Computed values

compound & space group & case & functional & remark & result \\
\hline
Mn3Co4Pt & P-4m2 & Fe substituting for Co (site 2 of 3), 1 in 16 & GGA-PBEsol & doubtful & lattice parameter along the a axis 3.581 Å; lattice parameter c 7.071 Å; mean dopant–neighbour distance over the 12 closest atoms 2.479 Å; lattice volume change on a per-atom basis 0.161 % \\
Cd$_{3}$SSe$_{4}$Zn$_{2}$ & R3m, no. 160 & - & GGA-PBEsol & without LO-TO splitting & highest-frequency Γ mode without LO–TO splitting 286 cm-1 \\
CaHf3N & R-3m & - & GGA-PBEsol & - & DOS within ~0.4 eV of E$_{F}$ 0.763 states/eV per atom \\
C$_{3}$Ge$_{6}$Si$_{5}$ & Cm, no. 8 & - & r²SCAN & - & DOS within ~0.4 eV of E$_{F}$ 0.053 states/eV per atom \\
Sn4Hg2Se3Te3 & Pm & - & PET-MAD-S 1.6 (machine-learned potential) & - & compression modulus 36 GPa \\
Sc2ZrNiCu2Al3 & Amm2 & neutral C interstitial, 36-atom cell, from the pure elements & DFT-LDA & doubtful: it includes the strain energy of another functional's geometry & defect formation energy 0.02 eV \\
Al$_{9}$CaSr$_{4}$ & R$\bar{3}$m, no. 166 & Ga at the Al position (site 1 of 3), 11.1% Ga-doped & r2SCAN+SOC & - & DOS within ~0.4 eV of E$_{F}$ 0.426 states/eV per atom \\
TlI-type BrTl & - & free-standing 2D crystal, layer number N = 1 & HSE06+BSE & - & E$_{b}$ (lowest direct exciton) 0.937 eV; energy of the lowest optically active exciton 2.918 eV \\
In$_{3}$ScZr$_{3}$ & P6$_{3}$/m, no. 176 & (0001) face, thickness t = 7.3 Å & HSE & doubtful: it includes the strain energy of another functional's geometry & specific surface energy 1.29 J m⁻² \\
PPd$_{2}$ & Fm$\bar{3}$m, no. 225 & - & r²SCAN & - & lattice parameter along the a axis 5.691 Å \\
CaCdHP & P6$_{3}$mc, no. 186 & - & r2SCAN+D3(BJ)-ATM & doubtful: it includes the strain energy of another functional's geometry & formation enthalpy -0.71 eV/atom \\
CaTaNO2(100) surface & #140 & 10.9 Å thick film & r²SCAN & - & EA 3.12 eV \\
Ge$_{3}$Sn$_{2}$ & Cm, no. 8 & neutral O interstitial, supercell size: 30 atoms & r²SCAN & - & DOS within ~0.4 eV of E$_{F}$ 0.071 states/eV per atom \\
Au$_{2}$InSn & Pmmn, no. 59 & (100) face, thickness t = 8.5 Å & PET-OMAD-S (machine-learned potential) & - & specific surface energy 0.81 J m⁻² \\
CoPdPtV & I$\bar{4}$m2, no. 119 & Rh at the Co position, sublattice concentration 1/8 & PET-OMat-S (machine-learned potential) & - & substitution energy E$_{sub}$ -0.35 eV \\
AsGa$_{2}$In$_{4}$Sb$_{5}$ & P3m1, no. 156 & Hg at the In position (site 2 of 4), sublattice concentration 1/12 & PBEsol+D3(BJ) & doubtful: it includes the strain energy of another functional's geometry & substitution energy E$_{sub}$ 0.52 eV \\
ClSbSe & P3m1, no. 156 & free-standing 2D crystal, 2 layers thick & r²SCAN & doubtful & EA 4.37 eV \\
TaN & P-62m & - & r²SCAN & - & DOS within ~0.4 eV of E$_{F}$ 0.098 states/eV per atom \\
Mg$_{2}$O$_{3}$Sr & Immm, no. 71 & (100) face, thickness t = 5.0 Å & HISS+SOC & - & IP 5.43 eV \\
Co$_{2}$Sc$_{3}$Zr$_{2}$ & C2/m, no. 12 & (001) face, thickness t = 14.9 Å & GGA-PBEsol & - & calculated energy band gap 0.00 eV \\
CuGe3As4 & Pmn21 & - & GGA-PBEsol & - & DOS within ~0.4 eV of E$_{F}$ 0.372 states/eV per atom \\
Ti2CGe & R-3m & neutral C interstitial, 28-atom cell & GGA-PBEsol & - & DOS within ~0.4 eV of E$_{F}$ 0.504 states/eV per atom \\
Hf$_{2}$RuTa & P4/mmm, no. 123 & - & PBEsol+DMFT & - & largest lasting magnetic moment of any d shell in the paramagnetic regime 0.000 Bohr magnetons; max. instantaneous d moment 1.464 Bohr magnetons; quasiparticle mass enhancement 1/Z 1.017 \\
Y3Pd2Ga & P4/mmm & La substituting for Y (8-fold site), 1 in 12 & WC & doubtful: it includes the strain energy of another functional's geometry & substitution energy E$_{sub}$ 0.47 eV \\
Au$_{4}$Pt$_{4}$Ti & Cm, no. 8 & - & r²SCAN & - & average bond length from Pt to its 12 closest atoms 2.840 Å; average bond length from Au to its 12 closest atoms 2.855 Å \\
GaO$_{3}$V & Cmcm, no. 63 & (110) face, thickness t = 9.0 Å & GGA-PBEsol & not the ground state & specific surface energy 1.03 J m⁻² \\
CaClInO$_{2}$ & C2/m, no. 12 & (100) face, thickness t = 10.8 Å & HSE & - & mean nearest-neighbour (NN) spacing 2.257 Å; distance between the top and bottom atomic planes of the slab 9.367 Å; shortest interatomic contact 2.071 Å \\
Nb$_{3}$V$_{5}$ & Cmmm, no. 65 & (010) face, thickness t = 11.1 Å & GGA-PBEsol & - & DOS within ~0.2 eV of E$_{F}$ 1.511 states/eV per atom \\
A15 V3Ge & Pm-3n & Be substituting for Ge, 1 in 8 & r²SCAN & - & substitution energy E$_{sub}$ 1.81 eV \\
Mo$_{2}$NbTa & Cmm2, no. 35 & - & MACE-MPA-0 (machine-learned potential) & - & minimum optical phonon frequency ω$_{min}$ at the Γ point (imaginary modes negative) 87.89 cm-1 \\
ilmenite-type GeMgO$_{3}$ & - & (10$\bar{1}$1) face, thickness t = 8.2 Å & GGA-PBEsol & - & specific surface energy 1.70 J m⁻² \\
GeF2 & P212121 & Bi substituting for Ge, 1 in 8 & r2SCAN+rVV10 & - & lattice parameter along the a axis 4.743 Å; cell parameter along the b axis 5.099 Å; lattice parameter c 7.862 Å; mean dopant–neighbour distance over the 2 closest atoms 2.381 Å; lattice volume change on a per-atom basis 2.657 % \\